Task: estimate the r2SCAN+rVV10 result for Cs6SF4 (Cmcm).
Answer: n-type DOS effective mass 0.48 mₑ, effective conduction band density of states (300 K) 8.4e+18 per cm³, CB1–CB2 separation 0.13 eV, m_h 4.2 mₑ, hole density-of-states effective mass 7.3 mₑ and 300 K effective density of valence-band states N_V 5e+20 per cm³

Task: estimate the r2SCAN result for ZnSO₄ (Pnma).
Answer: n-type DOS effective mass 0.47 mₑ, effective conduction band density of states (300 K) 8.2e+18 per cm³, CB1–CB2 separation 1.91 eV, m_h 2.2 mₑ, hole density-of-states effective mass 6.2 mₑ and 300 K effective density of valence-band states N_V 3.8e+20 per cm³

Q: What does r2SCAN give for KRhSeS (R3m)?
A: The n-type DOS effective mass is 1.5 mₑ, the effective conduction band density of states (300 K) is 4.7e+19 per cm³, the CB1–CB2 separation is 0.99 eV, the m_h is 1.5 mₑ, the hole density-of-states effective mass is 5.8 mₑ and the 300 K effective density of valence-band states N_V is 3.5e+20 per cm³.

Task: estimate the r2SCAN+rVV10 result for Rb₅Se₃ (I4/m).
Answer: n-type DOS effective mass 4.3 mₑ, effective conduction band density of states (300 K) 2.2e+20 per cm³, CB1–CB2 separation 2.95 eV, m_h 6.9 mₑ, hole density-of-states effective mass 6.1 mₑ and 300 K effective density of valence-band states N_V 3.8e+20 per cm³

Q: What does r2SCAN+U give for Tl₃Zn₂CrF₉ (C2/m)?
A: The n-type DOS effective mass is 1.2 mₑ, the effective conduction band density of states (300 K) is 3.2e+19 per cm³, the gap to the next-higher conduction band in the same spin channel is 0.87 eV, the energy distance to the bottom of the conduction band of opposite spin is 0.15 eV, the m_h is 5.5 mₑ and the hole density-of-states effective mass is 3.8 mₑ.

Task: estimate the r2SCAN result for Cu₂HgSiSeS₃ (Cm).
Answer: n-type DOS effective mass 0.17 mₑ, effective conduction band density of states (300 K) 1.7e+18 per cm³, CB1–CB2 separation 1.57 eV, m_h 0.90 mₑ, hole density-of-states effective mass 1.8 mₑ and 300 K effective density of valence-band states N_V 5.9e+19 per cm³

Q: What does r2SCAN+rVV10 give for RbSrInBr6 (P-31c)?
A: The n-type DOS effective mass is 0.82 mₑ, the effective conduction band density of states (300 K) is 1.9e+19 per cm³, the CB1–CB2 separation is 0.13 eV, the m_h is 10 mₑ, the hole density-of-states effective mass is 20 mₑ and the 300 K effective density of valence-band states N_V is 2.3e+21 per cm³.

Q: What does r2SCAN+U give for Bi₂MnSnO₆ (R3)?
A: The n-type DOS effective mass is 1.1 mₑ, the effective conduction band density of states (300 K) is 2.8e+19 per cm³, the gap to the next-higher conduction band in the same spin channel is 0.08 eV, the m_h is 2.7 mₑ, the hole density-of-states effective mass is 4.2 mₑ and the 300 K effective density of valence-band states N_V is 2.2e+20 per cm³.

Task: estimate the r2SCAN result for Na₂LiRhCl₆ (R3).
Answer: n-type DOS effective mass 18 mₑ, effective conduction band density of states (300 K) 1.9e+21 per cm³, CB1–CB2 separation 0.02 eV, m_h 7.0 mₑ, hole density-of-states effective mass 17 mₑ and 300 K effective density of valence-band states N_V 1.7e+21 per cm³

Q: What does r2SCAN+rVV10 give for Rb₃NaBr₄ (Cmmm)?
A: The n-type DOS effective mass is 0.38 mₑ, the effective conduction band density of states (300 K) is 5.8e+18 per cm³, the CB1–CB2 separation is 1.25 eV, the m_h is 3.2 mₑ, the hole density-of-states effective mass is 5.8 mₑ and the 300 K effective density of valence-band states N_V is 3.5e+20 per cm³.

Q: What does r2SCAN+rVV10 give for Tl₂AgNbS₄ (Fddd)?
A: The n-type DOS effective mass is 1.6 mₑ, the effective conduction band density of states (300 K) is 5.1e+19 per cm³, the CB1–CB2 separation is 0.10 eV, the m_h is 0.86 mₑ, the hole density-of-states effective mass is 1.4 mₑ and the 300 K effective density of valence-band states N_V is 4.2e+19 per cm³.

Q: What does r2SCAN give for swedenborgite (NaBe₄SbO₇)?
A: The n-type DOS effective mass is 0.64 mₑ, the effective conduction band density of states (300 K) is 1.3e+19 per cm³, the CB1–CB2 separation is 0.06 eV, the m_h is 4.8 mₑ, the hole density-of-states effective mass is 7.1 mₑ and the 300 K effective density of valence-band states N_V is 4.8e+20 per cm³.